DD-PBE0 on HSE06 geometries run on monoclinic HfO2, tin–tungsten complex (Sn_Hf–W_Hf), charge -1, spin 1/2, about C1 symmetry, nucleus: W with 7 O at 2.03 to 2.18 Å, part of the defect and with the most spin (remark: transition-metal guests' couplings missed their lab check; this charge is never the stable one; may be spin-contaminated; the orbital term is left out, and may be large; the isotropic part lacks core polarization) finished: axial hyperfine parameter b for ¹⁸³W (with A∥ = a + 2b) = 19.2 MHz
DFT-HSE06 run on YAG (Y3Al5O12) (Ia-3d), Ir on Y's site finished: minimum Ir–O interatomic distance in charge state +3 = 2.07 Å, iridium displacement from the lattice site in the +3 charge state = 0.01 Å, minimum Ir–O interatomic distance in charge state +2 = 2.13 Å, iridium displacement from the lattice site in the +2 charge state = 0.01 Å, minimum Ir–O interatomic distance in charge state +1 = 2.02 Å, iridium displacement from the lattice site in the +1 charge state = 0.49 Å
harmonic transition-state theory on optB88-vdW//rev-vdW-DF2 run on reaction Ru(EtCp)(dmpd)* + H* → Ru(dmpd)* + EtCpH* on Ru(10-11), EtCpH: 1-ethylcyclopentadiene, dmpd: 2,4-dimethylpentadienyl (remark: the same calculation in rev-vdW-DF2 missed its lab check on barriers; the path may rise further; only an estimate, as no saddle converged) finished: log10 of the forward rate constant in s⁻¹ at 200 °C, per site at unit coverages = 0.8, log10 of the forward rate constant in s⁻¹ at 300 °C, per site at unit coverages = 3.1, log10 of the forward rate constant in s⁻¹ at 400 °C, per site at unit coverages = 4.7, base-10 logarithm of the per-site reverse rate constant in s⁻¹ at 300 °C and unit coverages = -19.0
PBEsol + non-self-consistent spin-orbit coupling on rescaled r2SCAN geometries run on orthorhombic RhSi (Pnma), unsupported 0.31-nm-thick nanosheet with (010) faces, made, 2-atomic-layer film with current flowing along [100] at 300 K (remark: not checked against measurements; very sensitive to the Fermi level) finished: σ/σ_bulk in the constant relaxation time approximation with τ = τ_bulk = 6.09
r2SCAN+rVV10 run on initially bare Mo(100), after adsorbing 10.1 Br per nm², reaction 1/2 Br2(g) → Br(surface), 0.79 nm² cell (remark: this method missed its lab check; r2SCAN+rVV10's magnetism here may be an artefact) finished: mean ΔE_rxn from zero up to this coverage = -2.65 eV, mean energy of reaction for raising the coverage from 7.6 per nm² to this value = -1.48 eV
HSE06 on r2SCAN geometries run on Si (Fd-3m), interstitial He at the Frank partial of interstitial type, Burgers vector 1/3⟨111⟩, line along ⟨110⟩, fault plane (111), core structure: 5/7 ring, with every atom fourfold, one defect per 15.4 Å of line (remark: the same calculation in r2SCAN missed its lab check) finished: binding energy to the dislocation in charge state 0 (positive = attractive) = 0.37 eV
DD-r2SCAN run on ordered Hf0.5Zr0.5O2 (Pc), nitrogen in an interstitial position, spin-polarized, total moment 0 μB at charge state +1 and 1 μB at charge state 0 finished: mass-weighted lattice relaxation ΔQ between the +1 and 0 charge states = 4.86 amu^½ Å, ΔR_max between charge states +1 and 0 = 0.64 Å
rev-vdW-DF2//r2SCAN+rVV10 run on 4H-SiC(000-1), with one H on each top C atom, after adsorbing 2.0 HF per nm², reaction HF(g) → HF(surface, split or whole), 0.98 nm² cell (remark: r2SCAN+rVV10 missed its lab check on metals; a rebuilt layer, which a real surface needn't reach; on the hexagonally stacked one of this polytype's two terraces) finished: mean ΔE_rxn from zero up to this coverage = -0.79 eV, mean energy of reaction for raising the coverage from 1.0 per nm² to this value = -0.77 eV
r2SCAN ΔSCF run on amorphous In-Ga-Zn oxide (In:Ga:Zn = 2:1:3), Zn atom (neighbours O at 1.92, 1.98 and 2.01 Å; H at 1.75 Å; nearest metal Zn at 2.68 Å; 1.75 Å from the defect) at an O vacancy holding one H (charge -1; as H on metal; the missing O was bonded to 1 In and 3 Zn; nearest metals Zn at 2.0 Å, Zn at 2.2 Å, In at 2.2 Å, Zn at 2.4 Å and Zn at 3.2 Å) (remark: not checked against measurements; a learned potential made the glass; it may ionize in a larger cell; metals trap two of the electrons, and in HSE06 such forms are almost never as stable as charge +1; without the cell's charged background, about 0.2 eV higher per unit of positive charge) finished: Zn 2p XPS binding energy shift vs. the mean over Zn atoms in the defect-free film = 0.01 eV
RPBE//rev-vdW-DF2 run on reaction 1/2 [RhCl(CO)2]2(g) + 1/10 Si2H6(g) → Rh(s) + 1/5 SiCl2(g) + 2 CO(g) + 3/5 HCl(g) (remark: this method missed its lab check, putting depositions too far uphill) finished: reaction free energy at 200 °C with each gas at 1 bar = 0.08 eV, reaction free energy at 300 °C with each gas at 1 bar = -0.23 eV
r2SCAN + T-matrix and Boltzmann transport run on zinc blende AlSb, manganese substitutional on aluminum, charge state -1, 5 unpaired electrons, free-carrier scattering neglected (remark: this method missed its lab check on dopants that give free carriers; the defect's scattering is probably a little low; leaves out scattering by the defect's spin or reorientation) finished: threshold defect concentration (10% decrease in lattice thermal conductivity κ_lat, 300 K) = 6.9e+18 cm⁻³, threshold defect concentration (50% decrease in lattice thermal conductivity κ_lat, 300 K) = 1e+20 cm⁻³
RPBE on r2SCAN geometries run on Ga at an Ru site in a-Ru80P20, averaged over sites (remark: not checked against measurements; a learned potential made the glass; some hops end in hardly any well; sites were chosen for an easy hop of the host's atom) finished: jump barrier into an adjacent ruthenium vacancy = 0.34 eV
rev-vdW-DF2 run on α-cristobalite SiO2(101) surface with 4.9 single silanol groups per nm², band of the Hf-H stretch of HfH bonded to four O (one mode per cell) at the reacting site after the step O-Hf(OMe)3* → O-HfH(OMe)2* + H2C=O (earlier: Hf(OMe)4 monomer binds at O-H and loses OMe as MeOH), lateral cell size 1.6 nm² (remark: such values missed their lab check in r2SCAN+rVV10; the product may have lower forms) finished: ω_harm = 1682 cm-1
DD-PBE0 on HSE06 geometries run on wurtzite AlN (P63mc), lithium–silicon complex (Li_Al–Si_Al), charge 0, spin 1/2, about C1 symmetry, nucleus: N with 3 Al at 1.88 to 1.89 Å and 1 Li at 2.36 Å, with the most spin finished: isotropic hyperfine parameter A_iso of ¹⁴N = 21.7 MHz, ¹⁴N anisotropic hyperfine constant b (A∥ = a + 2b) = 34.7 MHz, ¹⁴N nuclear quadrupole coupling constant = 5.36 MHz, Voronoi spin population of the atom = 0.741 electrons
DD-PBE0 on HSE06 geometries run on zinc blende GaP (F-43m), zinc–hydrogen complex (Zn_Ga–H_i), charge -1, spin 1/2, about Cs symmetry, nucleus: P with 4 Ga at 2.36 to 2.38 Å, 2.38 Å from the atom with the most spin, mean of 2 alike (remark: this charge is never the stable one; the isotropic part lacks core polarization) finished: ³¹P Fermi contact hyperfine constant = 65.3 MHz, axial hyperfine parameter b of phosphorus-31 (with A∥ = a + 2b) = 9.55 MHz
DFT-r2SCAN run on Mg substituting for W at the (114)[1-10] symmetric tilt grain boundary in C11b WSi2, substituting on the most compressed W site, one solute atom per 0.82 nm² (remark: not checked against measurements) finished: segregation energy from substitutional solution in the WSi2 bulk (negative when the solute is bound) = -0.28 eV
optB86b-vdW run on bilayer of GaSe-type Ga2SSe (S-Ga-Ga-Se from the bottom) in AbbA BaaB stacking, stacking order: bottom → top, anions: uppercase (remark: not checked against measurements) finished: electrostatic potential of the top vacuum region relative to the bottom one = 493.4 mV, rigid-layer shear mode frequency = 13.7 cm-1, rigid-layer compressional mode frequency = 28.0 cm-1
RPBE run on regular Al-O bond near the Al2O3/4H-SiC(0001) interface, 1.3 Å into the amorphous Al2O3 from interface 1, the Si face, (0001), of 4H-SiC against Al2O3, total charge 0, reaction: among the atoms of Al-O + HF, a step that breaks O-H and forms O-H (remark: one path at one site in one model; not checked against measurements) finished: reaction energy ΔE_r (E_FS − E_IS) = 0.37 eV
ωB97M-V/SMD//B3LYP-D4 run on aqueous oxidation of the Si-Si bond of SiF3-SiH2BH3⁻ (a cluster model of boron-doped silicon) by peracetic acid, reactants plus 3 explicit H2O, etchant conc. 1 M, multistep oxidative route (remark: this method missed its lab check) finished: gas-phase electronic contribution to ΔG‡ at 25 °C = 31.4 kJ mol⁻¹, implicit solvation contribution to the free energy barrier at 25 °C = -19.8 kJ mol⁻¹, vibrational zero-point term in the activation Gibbs energy at T = 25 °C = 3.1 kJ mol⁻¹, thermal enthalpy term in the activation free energy at 25 °C = -2.4 kJ mol⁻¹, entropic contribution (−TΔS‡) to the Gibbs free energy of activation at 25 °C = 59.2 kJ mol⁻¹
rev-vdW-DF2 with HSE06 band edges run on ceria (CeO2), phosphorus in an interstitial position, chemical potentials referenced to the elemental phases (remark: a lower state may be missing; an unsure finite-size correction; not checked against measurements) finished: formation energy for E_F in the middle of the band gap = 0.03 eV, equilibrium charge state for a mid-gap Fermi level = 5 e
ωB97M-V//ωB97X-D3(BJ) run on gas-phase dissociation WCl5(thf)⁺ → WCl4(thf) + Cl⁺, thf: tetrahydrofuran (remark: not checked against measurements; far from the other functionals) finished: dissociation energy at 0 K = 7.51 eV
PBE0-D3(BJ)//ωB97X-D3(BJ) run on gas-phase ion-pair formation e⁻ + Ru(vtms)(CO)3 → Ru(vtms)(CO)2⁻ + CO⁺ + e⁻, vtms: vinyltrimethylsilane (remark: not checked against measurements) finished: thermodynamic threshold energy at 0 K = 13.92 eV
HSE06 on r2SCAN+rVV10 geometries run on cation-codoped polar orthorhombic ZrO2 containing Ge (3.12% of cation sites) and Ti (3.12% of cation sites), stress-free, one Zr30GeTiO64 SQS, most favourable unconstrained ferroelectric reversal path identified in a cell of 32 f.u. (remark: not checked against measurements) finished: energy barrier for polarization reversal = 9.5 meV per formula unit
DFT-r2SCAN run on amorphous oxide with a metal composition of In:Ga:Zn = 5:1:6, O atom (bonded to 1 In and 3 Zn; 2.88 Å from the defect) at an O vacancy (charge +2; the missing O was bonded to 2 In and 2 Zn; nearest metals Zn at 2.1 Å, In at 2.2 Å, In at 2.6 Å, Zn at 2.8 Å and Zn at 3.1 Å) (remark: not checked against measurements; a learned potential made the glass; without the cell's charged background, about 0.2 eV higher per unit of positive charge; with the core hole its sign may differ) finished: initial-state O 1s core-level shift (CLS) from the mean O binding energy in the defect-free film = 0.52 eV, initial-state oxygen 1s core-electron binding energy minus that of the same atom without the defect = 0.60 eV
DFT-HSE06 run on vacant O site near the boundary between HfO2 and GaAs(110), 0.8 Å into the amorphous HfO2 from interface 1, the upper (110) face of GaAs against HfO2, at a site bonded to 1 Ga + 2 Hf, Fermi level at the VBM of GaAs, against O2 molecules (remark: one site in one model; not converged with the cell's size; not checked against measurements) finished: ΔE_f, charge state -1 = 6.18 eV, ΔE_f, charge state -2 = 7.22 eV
DD-PBE0 on HSE06 geometries run on cubic Y2O3 (Ia-3), Al on Y's site, charge -1, spin 1/2, on the Y site with 6 O at a mean 2.28 Å, about C1 symmetry, nucleus: Y with 6 O at 2.22 to 2.38 Å, 3.83 Å from the atom with the most spin (remark: hardly checked against measurements for such a metal; the orbital term is left out, and may be large; the isotropic part lacks core polarization) finished: A_iso(⁸⁹Y) = -15.1 MHz, Y-89 axial HFCC b (A∥ = a_iso + 2b) = -1.98 MHz
PBE0-D3(BJ) on r2SCAN+rVV10 geometries run on GeSe glass, reaction Ge-Se + NH3 → Ge-NH2 + H-Se of one molecule with one Ge-Se bond, 3-bond average, typical sites (remark: barely checked against measurements; a learned potential made the glass; probably about 0.2 eV too low, to judge by coupled cluster on molecules; many such bonds gave no path; at some sites the attacked bond doesn't fully break; a higher saddle may lie on the way; at some sites a higher saddle may lie on the way; at some sites it includes the molecule's move from another atom, where it may react more easily) finished: activation energy relative to the molecule's lowest-energy state next to the bond = 1.67 eV
DD-RSH-CAM run on 2H-MoSe2, calcium substitutional on molybdenum finished: zero-phonon line for hole capture in charge state -2 = 0.94 eV, Franck–Condon relaxation energy on hole trapping by the -2 charge state = 0.03 eV, emission peak energy for radiative hole capture in charge state -2 = 0.91 eV, photoluminescence linewidth at 300 K for recombination of a valence-band hole with the defect in charge state -2 = 0.09 eV
ωB97M-V//r2SCAN+rVV10 run on bulk solid phase of BaF2 (Fm-3m), etch reaction BaF2(s) + 2 CO(g) → BaF2(CO)2(g) (remark: only r2SCAN+rVV10 has a lab check's verdict) finished: overall energy of reaction per atom etched = 3.72 eV
ωB97M-V//r2SCAN+rVV10 run on AsH3 adsorbed on bare β-Si3N4(0001), coverage 0.67 per nm², reacted: split into AsH (on N and Si), H (on Si) and H (on N), 2 As-H bonds opened (remark: not checked against measurements; the surface is metastable, as it has a lower form; other products may be lower) finished: energy of reactive adsorption from the gas phase, negative for exothermic adsorption = -3.72 eV
PBEsol ΔSCF on HSE06 geometries run on SiO2-covered 4H-SiC(1-100), Si atom (bonded to 4 C at 1.84 to 1.93 Å; 2.1 Å from the defect's centre; 1.1 Å into the 4H-SiC from the interface) at interstitial H (charge -1; 1.7 Å into the 4H-SiC from the interface) in a stack (remark: atoms' shifts narrowly missed their lab check; one small model of the interface; the frozen core made Si's shifts 12% too large in test molecules) finished: E_B(Si 2p, with defect) − E_B(Si 2p, same atom without defect) = -0.51 eV, Si 2p core-level shift in the initial-state approximation, with respect to the same atom in the absence of the defect = -0.53 eV, core-hole screening contribution to the Si 2p shift with respect to the same atom in the absence of the defect = 0.02 eV
r2SCAN ΔSCF on r2SCAN+rVV10 geometries run on TiN(111) covered by 2/3 ML O + 1/3 ML OH, both on the N sites that continue the bulk lattice, F atom (in CHF2; bonded to C; accepting an H bond from O; one of 2 alike) of reacted CF2 (turned into CHF2 (with H from the slab, on O)), coverage 1.08 × 10¹⁴ cm⁻² (remark: not checked against measurements; an idealized termination; other products may be lower; the hole is probably overscreened in this small cell) finished: F 1s binding energy shift relative to F bonded to C in gas-phase CF2 (work function of the adsorbate-free surface added) = -4.00 eV, electronic relaxation part of the work-function-corrected fluorine 1s XPS shift vs. F attached to C in CF2 vapour (Φ of the adsorbate-free surface added) = -2.20 eV